Simulation summary

Cd2NiO3 [P-3m1], spins up-up-down-down by MS-PBEl → largest single-site spin moment (m_max) 1.632 μB, energy relative to the FM-initialized state 3.562 meV per Ni atom
Pd₃Ni₂Pt₄ [Immm] by DFT-PBEsol → DOS near E_F (about ±0.2 eV) 1.617 states/eV per atom, spin polarization near the Fermi level -46.28 %, largest single-site spin moment (m_max) 0.822 μB